Computed values

formula  system  theory  remark  C_Q (e²qQ/h) of ¹¹⁵In [MHz]
amorphous InGaZnO4 (cooled at 3 K/ps)  In atom (bonded to 5 O at 2.04 to 2.40 Å), defect-free, quenched sample 4  LAK on r2SCAN geometries  such values missed their lab check, which had only other elements; a learned potential made the glass  -192